U2OsC2 in I4/mmm
functional: r2SCAN
maximum local moment m$_{max}$: 0.90 μB
saturation magnetization: 0.00 T
magnitude of the spin polarization at the Fermi level: 0.0 %
FM stabilisation energy against the most favourable competing order: -18 meV per magnetic atom